First-principles data

Al-Y compound Al<sub>2</sub>Y (Fd-3m, no. 227) | r2SCAN + defect scattering theory (remark: not checked against measurements; this defect holds the excess only below a site fraction of about 1e-12 at 400 °C) | residual resistivity per at.% of excess Y (dilute limit, with Al vacancy as the compensating defect) 77.7 μΩ cm